rev-vdW-DF2 predicts that rhodium cluster (6 atoms) on SiO2 (α-cristobalite, (101) surface, 4.9 Si-CH3 per nm²) (most favorable adsorption geometry found, cluster unreacted with the surface) (remark: the same calculation in r2SCAN+rVV10 missed its lab check; rests on an intact structure that is metastable against reacting with the surface) has an energy per atom relative to the bulk metal of 2.66 eV, a binding energy per atom against free atoms (positive if bound) of 3.45 eV, an energy to split into adsorbed clusters of 4 and 2 atoms of 3.64 eV and an energy to split into adsorbed clusters of 3 and 3 atoms of 4.61 eV.
rev-vdW-DF2 gives decomposition of adsorbed Al(CH3)Cl2 to adsorbed AlCl2 and adsorbed CH3 on the Ni(111) surface (remark: this method missed its lab check; no saddle, as the path falls straight to the products) an energy of the proposed path's top relative to the gas-phase reactant of -1.57 eV.
PBE0-D3(BJ)/SMD//B3LYP-D4 with 12 explicit outer waters predicts that [Al(C2H5NO2)(OH)(H2O)4]²⁺ = [Al(C2H4NO2)(OH)(H2O)3]⁺ + H2O + H⁺ (aqueous) (ligand, in any protonation state: glycinate) (remark: the same calculation in ωB97M-V/SMD missed its lab check; the method's mean absolute error on like measurements is 2.2 log units) has a pKa at 25 °C of 0.5.
r2SCAN with semicore states predicts that an In atom (bonded to 5 O at 2.06 to 2.24 Å) in non-crystalline In-Zn oxide of metal composition In:Zn = 2:1 (quenched sample no. 2, free of defects) (remark: such values missed their lab check, which had only other elements; a learned potential made the glass) has a quadrupole coupling C_Q of ¹¹⁵In of -86 MHz.
scalar-relativistic ωB97M-V predicts that the isolated neutral Fe–Ta diatomic system (lowest state found, classical two-body scattering using the repulsive portion of V(R), COM collision energy) (remark: not checked against measurements) has a momentum-transfer cross section (at 100 eV) of 3.80 Å², a momentum-transfer cross section (at 300 eV) of 2.55 Å², a momentum-transfer cross section (at 1000 eV) of 1.52 Å² and a momentum-transfer cross section (at 3000 eV) of 0.846 Å².
r2SCAN-D4//ωB97X-D3(BJ) gives OsS3 → OsS2 + S (gas phase) (remark: not checked against measurements) a bond dissociation energy at 0 K of 5.07 eV.
HSE06 gives (O2)_i in amorphous In–Ga–Zn–O (In:Ga:Zn = 1:2:1) (averaged over sites adjacent to voids, E_F at the CBM, relative to O2 gas) (remark: a learned potential made the glass; not checked against measurements, and a related check on crystals missed; without dispersion) a formation energy (charge 0) of 0.92 eV, a formation energy (charge -1) of 0.10 eV and a formation energy (charge -2) of -0.41 eV.
LAK on r2SCAN geometries gives an O atom (bonded to 4 In; 3.62 Å from the defect) at interstitial H (charge -1; as H on metal; nearest metals Zn at 1.8 Å, In at 1.8 Å, Zn at 3.0 Å, Ga at 3.0 Å and In at 3.0 Å) in amorphous In-Ga-Zn oxide (In:Ga:Zn = 2:1:2) (remark: such values missed their lab check; a learned potential made the glass; usually not the lowest form at this charge; includes a lasting rearrangement of the glass) a quadrupole coupling C_Q of ¹⁷O of -2.80 MHz.
r2SCAN predicts that polar orthorhombic (Pca21) Hf0.5Zr0.5O2 with Tb on 12.5% of the cation sites and compensating vacancies on 3.12% of the O sites (stress-free, one quasi-random Hf14Zr14Tb4O62 cell) has a mean static permittivity (at fixed strain) of 24.8, a static permittivity along the long axis a (at fixed strain) of 21.0, a static permittivity along b (at fixed strain) of 25.0 and a static permittivity along the polar axis c (at fixed strain) of 28.4.
r2SCAN predicts that an O atom (bonded to 1 In and 3 Zn; 3.89 Å from the defect) at an O vacancy (charge 0; the missing O was bonded to 1 In and 3 Zn; nearest metals Zn at 1.7 Å, In at 1.9 Å, Zn at 1.9 Å, Zn at 2.2 Å and Zn at 3.0 Å) in amorphous In-Zn oxide (In:Zn = 1:3) (remark: not checked against measurements; a learned potential made the glass; it may ionize in a larger cell; with the core hole its sign may differ) has an initial-state O 1s binding-energy shift (relative to its element's mean in the defect-free film) of -0.28 eV and an initial-state O 1s binding-energy shift (relative to the same atom without the defect) of 0.00 eV.
r2SCAN gives polar orthorhombic (Pca21) ZrO2 ((001) film, biaxial strain ε = -1%, uniform switching, oxygen passing through the cation planes via the Pbcm structure) (remark: not checked against measurements) a switching barrier of 140.1 meV per formula unit and a spontaneous polarization (half the charge switched along c) of 66.5 μC/cm².
r2SCAN predicts that YAuAl in Pnma (relaxed using the r2SCAN functional, b the shortest axis and c the longest) has a ballistic conductance per area (across the (111) plane) of 0.475 ×10¹⁵ S/m².
PBE0-D3(BJ)//ωB97X-D3(BJ) predicts that the gas-phase dissociation InMe(NHtBu) → In(NHtBu) + CH3 (remark: not checked against measurements) has a bond dissociation energy at 0 K of 0.80 eV.
HSE06 predicts that a defect pair of a substitutional arsenic dopant and chlorine in an interstitial position in c-elemental silicon (lowest formation energy configuration for each q) (remark: it may have changed its form) has a change in formation energy at -2% biaxial strain in the (001) plane in the most favourable orientation (charge 0) of 282 meV.
PBEsol on HSE06 geometries predicts that a vacancy of N next to interstitial H in wurtzite AlN in P63mc (charge +1, spin 1/2, about C1 symmetry, nucleus: H with 2 Al at 1.76 to 1.79 Å, part of the defect, 2.47 Å from the atom with the most spin) (remark: this charge is never the stable one) has an isotropic ¹H hyperfine coupling a of 130 MHz, an axial ¹H hyperfine coupling b (A∥ = a + 2b) of 8.21 MHz and a net spin on the atom (in its Voronoi cell) of 0.191 electrons.
r2SCAN on r2SCAN+rVV10 geometries predicts that arsenic-doped 2H-WS2 (P63/mmc) at a doping level of 3.7×10²⁰ atoms/cm³ (1% S-site substitution) (layered crystal in bulk form, neutral dopant superlattice, r2SCAN+rVV10 cell parameters of the undoped host, SOC excluded) (remark: not checked against measurements) has a Fermi level below the valence band edge of 0.252 eV and a Fermi level below the conduction band edge of 1.372 eV.
r2SCAN gives an O atom (bonded to 1 In, 1 Ga and 1 Zn; 3.00 Å from the defect) at an O vacancy (charge +2; the missing O was bonded to 2 Ga and 2 Zn; nearest metals Zn at 1.8 Å, Zn at 2.5 Å, Ga at 2.5 Å, Ga at 2.6 Å and Zn at 3.5 Å) in reduced-density amorphous InGaZnO4 (ρ = 5.24 g cm⁻³) (remark: such values missed their lab check; a learned potential made the glass; includes a lasting rearrangement of the glass) a quadrupole coupling C_Q of ¹⁷O of 3.18 MHz and a field-gradient asymmetry η of 0.58.
HSE06 (partly with r2SCAN force constants) + T-matrix and Boltzmann transport gives the O vacancy in baddeleyite-type hafnium(IV) oxide (fourfold O site, neutral, 1e20 defects/cm³, axes a < b < c) (remark: the same calculation in r2SCAN missed its lab check; the host's anharmonic force constants fit less well than usual; a lower structure may have been missed; this charge state may not be the stable one) a lattice thermal conductivity at 300 K (along a) of 12.7 W/(m K), a lattice thermal conductivity at 300 K (along b) of 13.4 W/(m K) and a lattice thermal conductivity at 300 K (perpendicular to a and b) of 10.8 W/(m K).
r2SCAN with semicore states gives a Ga atom (bonded to 4 O at 1.86 to 1.89 Å) in non-crystalline Ga-Zn oxide of metal composition Ga:Zn = 2:1 (quenched sample no. 1, free of defects) (remark: such values missed their lab check; a learned potential made the glass) a quadrupole coupling C_Q of ⁷¹Ga of -15.1 MHz.
r2SCAN on r2SCAN+rVV10 geometries predicts that free-standing TiO2(100) (α-PbO2-type parent phase, Pbcn, No. 60, thickness of 2 cation layers) (indices based on a 4.5 × 5.5 × 4.9 Å unit cell, bare surfaces) (remark: not checked against measurements; the film left that phase as it relaxed, and what it became depends on the search) has an excess energy per surface area (mean of both faces, relative to the crystal) of 1.367 J/m² and a magnitude of the difference between its faces' vacuum levels of 0.00 eV.
optB88-vdW//rev-vdW-DF2 gives Nb5N6 in P6_3/mcm (remark: not checked against measurements) a harmonic free energy of formation at 200 °C (from solid Nb and N2 gas at 1 bar) of -1.022 eV/atom, a harmonic free energy of formation at 300 °C (from solid Nb and N2 gas at 1 bar) of -0.969 eV/atom and a harmonic free energy of formation at 400 °C (from solid Nb and N2 gas at 1 bar) of -0.916 eV/atom.
PBE0-D3(BJ)//ωB97X-D3(BJ) predicts that an intermediate in the gas-phase exchange of ligands between AlCl3 and AlH(CH3)2 to give AlHCl2 and Al(CH3)2Cl (spin singlet, original and newly formed bonds coexisting) (remark: not checked against measurements) has an enthalpy at 298 K relative to the separated reactants of -155.1 kJ/mol.
r2SCAN+rVV10//rev-vdW-DF2 predicts that the surface dissociation step SiCl2N(CH3)2* + * → SiClN(CH3)2* + Cl* on Ni/Si-terminated NiSi(111) (remark: the same calculation in rev-vdW-DF2 missed its lab check) has an activation barrier from the adsorbed reactant of 0.86 eV.
rev-vdW-DF2 predicts that SiCl3(ads) → SiCl2(ads) + Cl(ads) on Si-terminated Mo3Si(110) has a Si-Cl distance in the transition state (breaking bond) of 3.01 Å, a magnitude of the transition state's imaginary frequency (rigid slab) of 91 cm-1, a net Bader charge on the adsorbate in the transition state of -0.66 e and a zero-point correction to the forward barrier of -0.02 eV.
rev-vdW-DF2 predicts that B* on Rh(111) (B coverage 1.8 atoms/nm², lowest-energy site) has a vibrational frequency of B in the fixed host (lowest of three modes) of 461 cm⁻¹, a vibrational frequency of B in the fixed host (middle of three modes) of 462 cm⁻¹ and a vibrational frequency of B in the fixed host (highest of three modes) of 564 cm⁻¹.
scalar-relativistic r2SCAN gives the isolated neutral Cr–Ag diatomic system (putative electronic ground state) a highest occupied orbital energy (1.2 Å apart) of -4.25 eV, a highest occupied orbital energy (1.3 Å apart) of -4.01 eV, a highest occupied orbital energy (1.4 Å apart) of -3.98 eV, a highest occupied orbital energy (1.5 Å apart) of -3.94 eV, a highest occupied orbital energy (1.6 Å apart) of -3.89 eV and a highest occupied orbital energy (1.8 Å apart) of -3.87 eV.
HSE06+rVV10 on r2SCAN+rVV10 geometries predicts that one Sn atom on free-standing monolayer InSe with one Se vacancy in the upper face (remark: not checked against measurements; assumes that the spin changes freely) has a barrier to pass through the sheet from its deepest site of 2.92 eV.
scalar-relativistic MP2 predicts that an isolated pair of neutral Ru and Xe atoms (lowest electronic state found, spin-unrestricted) (remark: less sure, as one determinant describes the pair poorly; unlike r2SCAN's) has a net number of unpaired spins (0.7 Å apart) of 2.
r2SCAN-D4//ωB97X-D3(BJ) gives the gas-phase dissociative electron attachment e⁻ + CFBr2I → CFBrI⁻ + Br (remark: not checked against measurements) a thermochemical threshold energy at 0 K of -0.05 eV.
r2SCAN on r2SCAN+rVV10 geometries predicts that a C atom (bonded to H and 2 C; one of 5 alike) of intact adsorbed aniline on clean (100)-oriented TiN surface (at a coverage of 0.86/nm²) has a Bader charge of C (ground state) of -0.03 e, a Bader charge of C (with the core hole, counting its charge) of -1.32 e, an adsorbate's gain of Bader electrons with the core hole (which overstates the charge transfer) of 0.94 and a range of the initial-state C 1s shifts over the like atoms (highest less lowest) of 0.25 eV.
PBEsol on r2SCAN geometries predicts that slip by 1/2[1-11] on (110) in V in Im-3m (under 3% tensile strain along the plane's normal, counting the work against that constant stress) (remark: not checked against measurements) has a unstable stacking fault energy (relaxed only along the normal) of 670 mJ/m².
PBEsol gives randomly placed interstitial N atoms in CuAl2 in I4/mcm (6.2 per 100 lattice sites) a shortest distance from N to the nearest N of 4.29 Å, a shortest distance from N to the nearest Cu of 3.01 Å, a shortest distance from N to the nearest Al of 1.86 Å, a shortest distance from Cu to the nearest Cu of 2.34 Å, a shortest distance from Cu to the nearest Al of 2.46 Å and a shortest distance from Al to the nearest Al of 2.62 Å.